Simulation summary

Compound	Space group	Case	Functional	Remark	Result
BiInTe3	P21/m	holes	r2SCAN + SOC	The undoped crystal's own electrons and holes change the coefficient by 10 μV/K or more up to 10¹⁹ per cm³ at 300 K, up to 10²⁰ at 600 K and up to 10²⁰ at 900 K, and the second set's often at heavier doping and lower temperature too. Those values, of which some even have their sign reversed, hang on the gap, and on giving electrons and holes the same relaxation time. r2SCAN usually makes a gap too narrow. HSE06 gives these bands a gap of 0.24 eV	S (900 K, doping 1e+18 cm⁻³) -51 μV/K; S (900 K, doping 1e+19 cm⁻³) -38 μV/K; S (900 K, doping 1e+20 cm⁻³) 96 μV/K; S (900 K, doping 1e+21 cm⁻³) 117 μV/K
Sr2SeS	R-3m	holes	r2SCAN + SOC	-	S (900 K, doping 1e+18 cm⁻³) 685 μV/K; S (900 K, doping 1e+19 cm⁻³) 487 μV/K; S (900 K, doping 1e+20 cm⁻³) 295 μV/K; S (900 K, doping 1e+21 cm⁻³) 139 μV/K
Ga2Te2S	Imm2	electrons	r2SCAN + SOC	-	S (900 K, doping 1e+18 cm⁻³) -655 μV/K; S (900 K, doping 1e+19 cm⁻³) -458 μV/K; S (900 K, doping 1e+20 cm⁻³) -274 μV/K; S (900 K, doping 1e+21 cm⁻³) -133 μV/K
K$_{2}$Zr(IO$_{3}$)$_{6}$	R$\bar{3}$	free carriers (electrons)	HSE06 + SOC	-	S (900 K, doping 1e+18 cm⁻³) -755 μV/K; S (900 K, doping 1e+19 cm⁻³) -557 μV/K; S (900 K, doping 1e+20 cm⁻³) -358 μV/K; S (900 K, doping 1e+21 cm⁻³) -160 μV/K
BeCdSi2As4	I-4	electrons	r2SCAN + SOC	-	S (900 K, doping 1e+18 cm⁻³) -695 μV/K; S (900 K, doping 1e+19 cm⁻³) -498 μV/K; S (900 K, doping 1e+20 cm⁻³) -306 μV/K; S (900 K, doping 1e+21 cm⁻³) -144 μV/K
NbRhGe	F-43m	electrons	r2SCAN + SOC	The undoped crystal's own electrons and holes change the coefficient by 10 μV/K or more up to 10¹⁸ per cm³ at 900 K, and the second set's often at heavier doping and lower temperature too. Those values hang on the gap, and on giving electrons and holes the same relaxation time. HSE06 gives these bands a gap of 1.33 eV	S (900 K, doping 1e+18 cm⁻³) -412 μV/K; S (900 K, doping 1e+19 cm⁻³) -383 μV/K; S (900 K, doping 1e+20 cm⁻³) -201 μV/K; S (900 K, doping 1e+21 cm⁻³) -79 μV/K
Li3LaBi2	P-3m1	holes	HSE06 + SOC	-	S (900 K, doping 1e+18 cm⁻³) -10 μV/K; S (900 K, doping 1e+19 cm⁻³) -6 μV/K; S (900 K, doping 1e+20 cm⁻³) 32 μV/K; S (900 K, doping 1e+21 cm⁻³) 62 μV/K
3R-AgScO$_{2}$	-	free carriers (electrons)	r2SCAN + SOC	-	S (900 K, doping 1e+18 cm⁻³) -618 μV/K; S (900 K, doping 1e+19 cm⁻³) -420 μV/K; S (900 K, doping 1e+20 cm⁻³) -231 μV/K; S (900 K, doping 1e+21 cm⁻³) -109 μV/K
SnN$_{2}$S$_{2}$	C2/m	free carriers (electrons)	HSE06 + SOC	-	S (900 K, doping 1e+18 cm⁻³) -693 μV/K; S (900 K, doping 1e+19 cm⁻³) -495 μV/K; S (900 K, doping 1e+20 cm⁻³) -296 μV/K; S (900 K, doping 1e+21 cm⁻³) -104 μV/K
Mg$_{2}$AlSbO$_{6}$	R3	hole transport	HSE06 + SOC	-	S (900 K, doping 1e+18 cm⁻³) 883 μV/K; S (900 K, doping 1e+19 cm⁻³) 684 μV/K; S (900 K, doping 1e+20 cm⁻³) 486 μV/K; S (900 K, doping 1e+21 cm⁻³) 291 μV/K
SmAuSn	P6$_{3}$mc	hole transport	r2SCAN + SOC	The undoped crystal's own electrons and holes change the coefficient by 10 μV/K or more up to 10²⁰ per cm³ at 300 K, up to 10²⁰ at 600 K and up to 10²⁰ at 900 K, and the second set's often at heavier doping and lower temperature too. Those values, of which some even have their sign reversed, hang on the overlap, and on giving electrons and holes the same relaxation time. r2SCAN can close a real gap. In the DFT code and without spin-orbit coupling, HSE06 gives these bands no gap	S (900 K, doping 1e+18 cm⁻³) -17 μV/K; S (900 K, doping 1e+19 cm⁻³) -16 μV/K; S (900 K, doping 1e+20 cm⁻³) -8 μV/K; S (900 K, doping 1e+21 cm⁻³) 26 μV/K
NbV$_{3}$O$_{10}$	P$\bar{4}$m2	hole transport	r2SCAN + SOC	-	S (900 K, doping 1e+18 cm⁻³) 741 μV/K; S (900 K, doping 1e+19 cm⁻³) 548 μV/K; S (900 K, doping 1e+20 cm⁻³) 351 μV/K; S (900 K, doping 1e+21 cm⁻³) 165 μV/K
AgGeF$_{5}$	C2/c	free carriers (electrons)	HSE06 + SOC	-	S (900 K, doping 1e+18 cm⁻³) -559 μV/K; S (900 K, doping 1e+19 cm⁻³) -362 μV/K; S (900 K, doping 1e+20 cm⁻³) -176 μV/K
BiSc$_{3}$S$_{6}$	P2$_{1}$/m	free carriers (electrons)	r2SCAN + SOC	-	S (900 K, doping 1e+18 cm⁻³) -708 μV/K; S (900 K, doping 1e+19 cm⁻³) -511 μV/K; S (900 K, doping 1e+20 cm⁻³) -314 μV/K; S (900 K, doping 1e+21 cm⁻³) -126 μV/K
Ti$_{3}$O$_{5}$(SeO$_{3}$)	P1	hole transport	r2SCAN + SOC	-	S (900 K, doping 1e+18 cm⁻³) 794 μV/K; S (900 K, doping 1e+19 cm⁻³) 596 μV/K; S (900 K, doping 1e+20 cm⁻³) 397 μV/K; S (900 K, doping 1e+21 cm⁻³) 198 μV/K
ordered BaTe$_{0.2}$Se$_{0.8}$	Immm	free carriers (electrons)	r2SCAN + SOC	-	S (900 K, doping 1e+18 cm⁻³) -640 μV/K; S (900 K, doping 1e+19 cm⁻³) -442 μV/K; S (900 K, doping 1e+20 cm⁻³) -249 μV/K; S (900 K, doping 1e+21 cm⁻³) -91 μV/K
TbCu₄In	#216	holes	HSE06	-	S (900 K, doping 1e+18 cm⁻³) 25 μV/K; S (900 K, doping 1e+19 cm⁻³) 30 μV/K; S (900 K, doping 1e+20 cm⁻³) 82 μV/K; S (900 K, doping 1e+21 cm⁻³) 168 μV/K
CaAs$_{2}$O$_{6}$	P$\bar{3}$1m	hole transport	HSE06 + SOC	The holes are so heavy that they may hop rather than move in bands, which the calculation assumes	S (900 K, doping 1e+18 cm⁻³) 920 μV/K; S (900 K, doping 1e+19 cm⁻³) 721 μV/K; S (900 K, doping 1e+20 cm⁻³) 523 μV/K; S (900 K, doping 1e+21 cm⁻³) 325 μV/K
barylite-1O (BaBe$_{2}$Si$_{2}$O$_{7}$)	-	free carriers (electrons)	r2SCAN + SOC	-	S (900 K, doping 1e+18 cm⁻³) -536 μV/K; S (900 K, doping 1e+19 cm⁻³) -339 μV/K; S (900 K, doping 1e+20 cm⁻³) -158 μV/K
ordered Hg$_{0.5}$Cd$_{0.5}$Te	Cm	hole transport	r2SCAN + SOC	The undoped crystal's own electrons and holes change the coefficient by 10 μV/K or more up to 10¹⁸ per cm³ at 300 K, up to 10¹⁹ at 600 K and up to 10²⁰ at 900 K, and the second set's often at heavier doping and lower temperature too. Those values, of which some even have their sign reversed, hang on the gap, and on giving electrons and holes the same relaxation time. r2SCAN usually makes a gap too narrow. HSE06 gives these bands a gap of 0.45 eV	S (900 K, doping 1e+18 cm⁻³) -89 μV/K; S (900 K, doping 1e+19 cm⁻³) 56 μV/K; S (900 K, doping 1e+20 cm⁻³) 212 μV/K; S (900 K, doping 1e+21 cm⁻³) 78 μV/K
CsPb(CO$_{3}$)F	P$\bar{6}$m2	hole transport	r2SCAN + SOC	-	S (900 K, doping 1e+18 cm⁻³) 690 μV/K; S (900 K, doping 1e+19 cm⁻³) 492 μV/K; S (900 K, doping 1e+20 cm⁻³) 296 μV/K; S (900 K, doping 1e+21 cm⁻³) 115 μV/K
SbSiTe₃	#148	holes	HSE06 + SOC	-	S (900 K, doping 1e+18 cm⁻³) 242 μV/K; S (900 K, doping 1e+19 cm⁻³) 414 μV/K; S (900 K, doping 1e+20 cm⁻³) 231 μV/K; S (900 K, doping 1e+21 cm⁻³) 78 μV/K
Sc$_{6}$MoO$_{12}$	R$\bar{3}$	hole transport	HSE06 + SOC	-	S (900 K, doping 1e+18 cm⁻³) 828 μV/K; S (900 K, doping 1e+19 cm⁻³) 630 μV/K; S (900 K, doping 1e+20 cm⁻³) 432 μV/K; S (900 K, doping 1e+21 cm⁻³) 239 μV/K
Sb4O5Cl2	P21/c	electrons	r2SCAN + SOC	-	S (900 K, doping 1e+18 cm⁻³) -701 μV/K; S (900 K, doping 1e+19 cm⁻³) -503 μV/K; S (900 K, doping 1e+20 cm⁻³) -309 μV/K; S (900 K, doping 1e+21 cm⁻³) -138 μV/K
BaZnBi$_{2}$	I4/mmm	free carriers (electrons)	r2SCAN + SOC	The undoped crystal's own electrons and holes change the coefficient by 10 μV/K or more up to 10²⁰ per cm³ at 300 K, up to 10²¹ at 600 K and up to 10²¹ at 900 K, and the second set's often at heavier doping and lower temperature too. Those values, of which some even have their sign reversed, hang on the overlap, and on giving electrons and holes the same relaxation time. r2SCAN can close a real gap. HSE06 gives these bands no gap	S (900 K, doping 1e+18 cm⁻³) -19 μV/K; S (900 K, doping 1e+19 cm⁻³) -20 μV/K; S (900 K, doping 1e+20 cm⁻³) -29 μV/K; S (900 K, doping 1e+21 cm⁻³) -71 μV/K
ordered Ga$_{0.5}$Al$_{0.5}$F$_{3}$	R$\bar{3}$	hole transport	HSE06 + SOC	The holes are so heavy that they may hop rather than move in bands, which the calculation assumes	S (900 K, doping 1e+18 cm⁻³) 927 μV/K; S (900 K, doping 1e+19 cm⁻³) 728 μV/K; S (900 K, doping 1e+20 cm⁻³) 530 μV/K; S (900 K, doping 1e+21 cm⁻³) 331 μV/K
YIn3S6	P21/m	electrons	r2SCAN + SOC	-	S (900 K, doping 1e+18 cm⁻³) -560 μV/K; S (900 K, doping 1e+19 cm⁻³) -365 μV/K; S (900 K, doping 1e+20 cm⁻³) -194 μV/K; S (900 K, doping 1e+21 cm⁻³) -83 μV/K
ordered Sr$_{0.8}$Ca$_{0.2}$F$_{2}$	I4/m	free carriers (electrons)	HSE06 + SOC	-	S (900 K, doping 1e+18 cm⁻³) -554 μV/K; S (900 K, doping 1e+19 cm⁻³) -357 μV/K; S (900 K, doping 1e+20 cm⁻³) -172 μV/K
CuPtPS2	Cmc21	electrons	r2SCAN + SOC	The undoped crystal's own electrons and holes change the coefficient by 10 μV/K or more up to 10¹⁹ per cm³ at 300 K, up to 10²⁰ at 600 K and up to 10²⁰ at 900 K, and the second set's often at heavier doping and lower temperature too. Those values hang on the gap, and on giving electrons and holes the same relaxation time. r2SCAN usually makes a gap too narrow. HSE06 gives these bands a gap of 0.71 eV	S (900 K, doping 1e+18 cm⁻³) -27 μV/K; S (900 K, doping 1e+19 cm⁻³) -45 μV/K; S (900 K, doping 1e+20 cm⁻³) -181 μV/K; S (900 K, doping 1e+21 cm⁻³) -168 μV/K
In$_{4}$GeSb$_{2}$Te	I$\bar{4}$2m	hole transport	HSE06 + SOC	-	S (900 K, doping 1e+18 cm⁻³) -75 μV/K; S (900 K, doping 1e+19 cm⁻³) 274 μV/K; S (900 K, doping 1e+20 cm⁻³) 198 μV/K; S (900 K, doping 1e+21 cm⁻³) 82 μV/K
CsVO3	Pbcm	electrons	r2SCAN + SOC	The electrons are so heavy that they may hop rather than move in bands, which the calculation assumes	S (900 K, doping 1e+18 cm⁻³) -834 μV/K; S (900 K, doping 1e+19 cm⁻³) -636 μV/K; S (900 K, doping 1e+20 cm⁻³) -437 μV/K; S (900 K, doping 1e+21 cm⁻³) -236 μV/K
KCdCl$_{3}$	Pnma	free carriers (electrons)	r2SCAN + SOC	-	S (900 K, doping 1e+18 cm⁻³) -534 μV/K; S (900 K, doping 1e+19 cm⁻³) -337 μV/K; S (900 K, doping 1e+20 cm⁻³) -155 μV/K